Simulation summary

| compound | case | functional | remark | O 1s BE shift (initial state only) vs. mean O BE of the defect-free film [eV] | change in the atom's initial-state O 1s binding energy on introducing the defect [eV] |
|---|---|---|---|---|---|
| gallium zinc oxide (amorphous, 1 Ga per 5 Zn) | O atom (bonded to 1 Ga and 3 Zn; 2.76 Å from the defect) at an O vacancy with one H 2.4 Å away (charge -1; as H on metal; the missing O was bonded to 4 Zn; the metals nearest to the vacant site are Zn at 1.6 Å, Zn at 1.6 Å, Zn at 1.8 Å, Zn at 2.3 Å and Zn at 3.2 Å) | r2SCAN | not checked against measurements; a learned potential made the glass; the structure isn't a minimum in HSE06; it may ionize in a larger cell; metals trap two of the electrons, and in HSE06 such forms are almost never as stable as charge +1; without the cell's charged background, about 0.2 eV higher per unit of positive charge; with the core hole its sign may differ | -0.13 | -0.35 |
| gallium zinc oxide (amorphous, 5 Ga per 1 Zn) | O atom (neighbours Ga at 1.91 Å (which has 5 O), Zn at 1.92 Å (5 O), Ga at 2.07 Å (5 O), Zn at 2.13 Å (5 O); 3.68 Å from the defect) at an O vacancy (charge 0; the missing O was bonded to 3 Ga; nearest metals Ga at 1.6 Å, Ga at 1.7 Å, Ga at 2.1 Å, Zn at 2.8 Å and Ga at 3.0 Å) | r2SCAN | not checked against measurements; a learned potential made the glass; with the core hole its sign may differ | -1.01 | -0.38 |
| amorphous mixed oxide of indium, gallium and zinc in the atomic proportions 5:1:6 | O atom (bonded to 2 In and 1 Zn; to 3 In and 1 Zn without the defect; 2.69 Å from the defect) at an O vacancy holding one H (charge +1; as H on metal; the missing O was bonded to 2 In and 1 Ga; nearest metals Ga at 1.8 Å, In at 2.5 Å, In at 2.5 Å, Zn at 3.2 Å and In at 3.6 Å) | r2SCAN | not checked against measurements; a learned potential made the glass; without the cell's charged background, about 0.2 eV higher per unit of positive charge; with the core hole its sign may differ | -0.01 | 0.01 |
| indium zinc oxide (amorphous, 1 In per 2 Zn) | O atom (bonded to 3 In and 1 Zn; 2.95 Å from the defect) at an O vacancy (charge 0; the missing O was bonded to 2 In and 2 Zn; nearest metals In at 1.8 Å, Zn at 1.8 Å, Zn at 2.5 Å, In at 2.7 Å and Zn at 3.1 Å) | r2SCAN | not checked against measurements; a learned potential made the glass; with the core hole its sign may differ | -0.11 | -0.10 |
| indium gallium oxide (amorphous, 1 In per 5 Ga) | O atom (bonded to 1 In and 2 Ga; 3.43 Å from the defect) at interstitial H (charge -1; as H on metal; nearest metals In at 1.8 Å, In at 2.0 Å, Ga at 2.8 Å, Ga at 2.8 Å and In at 3.2 Å) | r2SCAN | not checked against measurements; a learned potential made the glass; usually not the lowest form at this charge; includes a lasting rearrangement of the glass; without the cell's charged background, about 0.2 eV higher per unit of positive charge; with the core hole its sign may differ | -0.52 | -0.24 |
| amorphous mixed oxide of indium, gallium and zinc in the atomic proportions 1:1:4 | O atom (bonded to 2 In and 2 Zn; 3.34 Å from the defect) at interstitial H (charge -1; as a hydroxyl; nearest metals Ga at 2.5 Å, Zn at 2.6 Å, Zn at 2.6 Å, Zn at 2.9 Å and Ga at 2.9 Å) | r2SCAN | not checked against measurements; a learned potential made the glass; it may ionize in a larger cell; metals trap two of the electrons, and in HSE06 such forms are almost never as stable as charge +1; without the cell's charged background, about 0.2 eV higher per unit of positive charge; with the core hole its sign may differ | 0.02 | -0.42 |
| In<sub>2</sub>O<sub>3</sub> (amorphous) | O atom (bonded to 4 In; 2.59 Å from the defect) at an O vacancy holding one H (charge +1; as H on metal; the missing O was bonded to 4 In; nearest metals In at 2.3 Å, In at 2.4 Å, In at 2.5 Å, In at 2.5 Å and In at 3.0 Å) | r2SCAN | not checked against measurements; a learned potential made the glass; without the cell's charged background, about 0.2 eV higher per unit of positive charge; with the core hole its sign may differ | 0.27 | 0.29 |
| indium gallium oxide (amorphous, 1 In per 2 Ga) | O atom (bonded to 2 In and 2 Ga; 3.29 Å from the defect) at an O vacancy holding one H (charge -1; as H on metal; the missing O was bonded to 2 In and 1 Ga; nearest metals In at 1.6 Å, Ga at 1.8 Å, In at 2.5 Å, Ga at 3.1 Å and Ga at 3.3 Å) | r2SCAN | not checked against measurements; a learned potential made the glass; metals trap two of the electrons, and in HSE06 such forms are almost never as stable as charge +1; without the cell's charged background, about 0.2 eV higher per unit of positive charge; with the core hole its sign may differ | -0.62 | -0.06 |
| amorphous Ga2O3 | O atom (bonded to 3 Ga; 2.91 Å from the defect) at an O vacancy holding one H (charge +1; as H on metal; the missing O was bonded to 3 Ga; nearest metals Ga at 1.7 Å, Ga at 1.9 Å, Ga at 2.8 Å, Ga at 2.9 Å and Ga at 3.2 Å) | r2SCAN | not checked against measurements; a learned potential made the glass; without the cell's charged background, about 0.2 eV higher per unit of positive charge; with the core hole its sign may differ | -0.59 | 0.01 |
| gallium zinc oxide (amorphous, 1 Ga per 1 Zn) | O atom (neighbours Ga at 1.90 Å (which has 4 O), Ga at 1.93 Å (3 O), Zn at 2.06 Å (4 O), Zn at 2.20 Å (4 O); 2.77 Å from the defect) at an O vacancy holding one H (charge +1; as H on metal; the missing O was bonded to 2 Ga and 1 Zn; nearest metals Ga at 1.8 Å, Ga at 2.7 Å, Zn at 3.0 Å, Zn at 3.5 Å and Ga at 3.6 Å) | r2SCAN | not checked against measurements; a learned potential made the glass; without the cell's charged background, about 0.2 eV higher per unit of positive charge; with the core hole its sign may differ | 1.03 | 0.66 |
| amorphous mixed oxide of indium, gallium and zinc in the atomic proportions 2:3:1 | O atom (bonded to 1 In, 1 Ga and 1 Zn; to 1 In, 1 Ga and 2 Zn without the defect; 2.23 Å from the defect) at an O vacancy (charge +2; the missing O was bonded to 2 Ga and 1 Zn; nearest metals Ga at 1.7 Å, Ga at 2.3 Å, Zn at 2.5 Å, Ga at 3.4 Å and Zn at 3.7 Å) | r2SCAN | not checked against measurements; a learned potential made the glass; includes a lasting rearrangement of the glass; without the cell's charged background, about 0.2 eV higher per unit of positive charge; with the core hole its sign may differ | 0.34 | -0.17 |
| amorphous mixed oxide of indium, gallium and zinc in the atomic proportions 3:1:2 | O atom (bonded to 4 In; 2.69 Å from the defect) at interstitial H (charge -1; as H on metal; nearest metals Zn at 1.7 Å, In at 1.9 Å, In at 2.2 Å, In at 2.8 Å and In at 3.2 Å) | r2SCAN | not checked against measurements; a learned potential made the glass; usually not the lowest form at this charge; without the cell's charged background, about 0.2 eV higher per unit of positive charge; with the core hole its sign may differ | -0.15 | -0.08 |
| amorphous In-Ga-Zn oxide (In:Ga:Zn = 1:4:1) | O atom (bonded to 3 In; 2.38 Å from the defect) at interstitial H (charge -1; as a hydroxyl; nearest metals Ga at 2.4 Å, In at 2.7 Å, Ga at 3.0 Å, Ga at 3.3 Å and Ga at 3.4 Å) | r2SCAN | not checked against measurements; a learned potential made the glass; metals trap two of the electrons, and in HSE06 such forms are almost never as stable as charge +1; includes a lasting rearrangement of the glass; without the cell's charged background, about 0.2 eV higher per unit of positive charge; with the core hole its sign may differ | -0.32 | 0.46 |
| amorphous mixed oxide of indium, gallium and zinc in the atomic proportions 4:1:1 | O atom (bonded to 2 In and 1 Ga; 2.88 Å from the defect) at an O vacancy holding one H (charge +1; as H on metal; the missing O was bonded to 3 In and 1 Zn; nearest metals In at 2.2 Å, In at 2.3 Å, Zn at 2.5 Å, In at 2.6 Å and Ga at 3.3 Å) | r2SCAN | not checked against measurements; a learned potential made the glass; without the cell's charged background, about 0.2 eV higher per unit of positive charge; with the core hole its sign may differ | -0.39 | 0.17 |
| amorphous mixed oxide of indium, gallium and zinc in the atomic proportions 1:3:6 | O atom (bonded to 1 In, 1 Ga and 2 Zn; 2.36 Å from the defect) at interstitial H (charge -1; as H on metal; nearest metals Zn at 1.6 Å, Zn at 1.9 Å, Zn at 2.7 Å, Ga at 2.9 Å and Zn at 3.3 Å) | r2SCAN | not checked against measurements; a learned potential made the glass; usually not the lowest form at this charge; includes a lasting rearrangement of the glass; without the cell's charged background, about 0.2 eV higher per unit of positive charge; with the core hole its sign may differ | 0.08 | -0.20 |
| amorphous mixed oxide of indium, gallium and zinc in the atomic proportions 10:1:1 | O atom (bonded to 3 In; 2.96 Å from the defect) at two interstitial H from a split H2 (charge 0; as one H on metal and a hydroxyl; the metals nearest to either H are In at 1.9 Å, In at 2.0 Å, In at 2.5 Å, In at 2.6 Å and In at 2.7 Å) | r2SCAN | not checked against measurements; a learned potential made the glass; with the core hole its sign may differ | -0.35 | 0.10 |
| amorphous mixed oxide of indium, gallium and zinc in the atomic proportions 2:1:3 | O atom (bonded to 4 Zn; 3.03 Å from the defect) at interstitial H (charge -1; as a hydroxyl; nearest metals Zn at 2.4 Å, Zn at 2.5 Å, Ga at 2.5 Å, In at 2.8 Å and Ga at 3.0 Å) | r2SCAN | not checked against measurements; a learned potential made the glass; metals trap two of the electrons, and in HSE06 such forms are almost never as stable as charge +1; includes a lasting rearrangement of the glass; without the cell's charged background, about 0.2 eV higher per unit of positive charge; with the core hole its sign may differ | -0.03 | 0.03 |
| underdense amorphous InGaZnO<sub>4</sub> of density 4.75 g/cm³ | O atom (bonded to 3 In; 2.38 Å from the defect) at an O vacancy holding one H (charge -1; as H on metal; the missing O was bonded to 3 In; nearest metals In at 1.7 Å, In at 1.7 Å, In at 2.2 Å, Zn at 3.1 Å and Zn at 3.3 Å) | r2SCAN | not checked against measurements; a learned potential made the glass; it may ionize in a larger cell; metals trap two of the electrons, and in HSE06 such forms are almost never as stable as charge +1; without the cell's charged background, about 0.2 eV higher per unit of positive charge; with the core hole its sign may differ | -0.25 | 0.33 |
| amorphous In-Zn oxide (In:Zn = 1:5) | O atom (bonded to 4 Zn; 3.44 Å from the defect) at interstitial H (charge -1; as a hydroxyl; nearest metals Zn at 2.5 Å, Zn at 2.5 Å, Zn at 2.6 Å, Zn at 2.7 Å and In at 2.9 Å) | r2SCAN | not checked against measurements; a learned potential made the glass; it may ionize in a larger cell; metals trap two of the electrons, and in HSE06 such forms are almost never as stable as charge +1; includes a lasting rearrangement of the glass; without the cell's charged background, about 0.2 eV higher per unit of positive charge; with the core hole its sign may differ | 0.32 | 0.01 |
| amorphous mixed oxide of indium, gallium and zinc in the atomic proportions 2:1:1 | O atom (bonded to 1 In, 1 Ga and 1 Zn; to 1 In, 2 Ga and 1 Zn without the defect; 2.32 Å from the defect) at an O vacancy with one H 2.2 Å away (charge -1; as H on metal; the missing O was bonded to 1 In and 2 Ga; the metals nearest to the vacant site are Ga at 1.0 Å, Ga at 1.8 Å, In at 2.7 Å, In at 3.0 Å and Zn at 3.4 Å) | r2SCAN | not checked against measurements; a learned potential made the glass; metals trap two of the electrons, and in HSE06 such forms are almost never as stable as charge +1; without the cell's charged background, about 0.2 eV higher per unit of positive charge; with the core hole its sign may differ | 0.23 | 0.08 |
| indium zinc oxide (amorphous, 2 In per 1 Zn) | O atom (bonded to 3 In; 2.87 Å from the defect) at an O vacancy (charge +2; the missing O was bonded to 4 In; nearest metals In at 2.4 Å, In at 2.5 Å, In at 2.5 Å, In at 2.7 Å and Zn at 3.5 Å) | r2SCAN | not checked against measurements; a learned potential made the glass; without the cell's charged background, about 0.2 eV higher per unit of positive charge; with the core hole its sign may differ | 0.07 | 0.36 |
| amorphous mixed oxide of indium, gallium and zinc in the atomic proportions 1:1:2 | O atom (bonded to 3 In and 1 Zn; 3.51 Å from the defect) at interstitial H (charge +1; as a hydroxyl; nearest metals Ga at 2.5 Å, In at 2.6 Å, In at 2.7 Å, Ga at 2.9 Å and Zn at 3.0 Å) | r2SCAN | not checked against measurements; a learned potential made the glass; without the cell's charged background, about 0.2 eV higher per unit of positive charge; with the core hole its sign may differ | -0.01 | 0.12 |
| indium gallium oxide (amorphous, 2 In per 1 Ga) | O atom (bonded to 4 In; 3.72 Å from the defect) at interstitial H (charge -1; as a hydroxyl; nearest metals Ga at 2.4 Å, In at 2.6 Å, Ga at 2.8 Å, In at 3.0 Å and In at 3.1 Å) | r2SCAN | not checked against measurements; a learned potential made the glass; metals trap two of the electrons, and in HSE06 such forms are almost never as stable as charge +1; without the cell's charged background, about 0.2 eV higher per unit of positive charge; with the core hole its sign may differ | 0.18 | -0.18 |
| amorphous mixed oxide of indium, gallium and zinc in the atomic proportions 1:2:1 | O atom (neighbours Ga at 1.85 Å (which has 4 O), Ga at 1.95 Å (4 O), Ga at 1.97 Å (4 O); 2.09 Å from the defect) at an O vacancy (charge +2; the missing O was bonded to 2 Ga and 1 Zn; nearest metals Ga at 1.9 Å, Zn at 2.3 Å, Ga at 2.6 Å, Zn at 3.2 Å and Zn at 3.2 Å) | r2SCAN | not checked against measurements; a learned potential made the glass; without the cell's charged background, about 0.2 eV higher per unit of positive charge; with the core hole its sign may differ | 0.96 | 0.90 |